DFT results

According to DFT (PBEsol), IrTiGe (010) (space group Pnma, orthorhombic) (film 7.9 angstroms in thickness) has a surface energy of 2.14 J/m2. At the HSE06 hybrid DFT level, HfFr$_4$Te$_4$ (110) (space group I-42m, tetragonal) (film 5.5 angstroms in thickness) (remark: doubtful: it includes the strain energy of another functional's geometry) shows a surface energy of 0.17 J/m2. At the r2SCAN meta-GGA level, ScCaSe$_2$ (100) (space group P4/nmm, tetragonal) (film 7.9 angstroms in thickness) shows a surface energy of 0.85 J/m2. At the DFT (PBEsol) level, the (110) surface of IrPtNi3Al5 (space group P4mm) (6.2 Å film) shows a surface energy of 1.77 J/m2. At the r2SCAN+SOC level, LaCsSTe (11-20) (space group R3m, rhombohedral) (film 11.2 angstroms in thickness) (remark: doubtful: it includes the strain energy of another functional's geometry) shows a surface energy of 0.46 J/m2. According to MACE-MPA-0+D3(BJ) (machine-learned potential), the (100) surface of CdSeO4 (space group Pmn21) (6.6 Å film) has a surface energy of 0.55 J/m2. According to vdW-DF-cx, the (110) surface of La2Ti2O7 (space group C2/m) (17.3 Å film) (remark: doubtful: it includes the strain energy of another functional's geometry) has a surface energy of 0.99 J/m2. According to HISS, Hf$_3$ZrC$_2$Sn$_2$ (11-20) (space group P3m1, trigonal) (film 8.3 angstroms in thickness) (remark: doubtful: it includes the strain energy of another functional's geometry) has a surface energy of 2.22 J/m2.